Simulation summary

BeCdSn2As4 in I-42m by HSE06 with spin–orbit coupling -> undoped electrical conductivity over relaxation time at 300 K 1e-05 ×10¹⁸ per Ω m s, undoped electrical conductivity over relaxation time at 600 K 0.012 ×10¹⁸ per Ω m s, undoped electrical conductivity over relaxation time at 900 K 0.18 ×10¹⁸ per Ω m s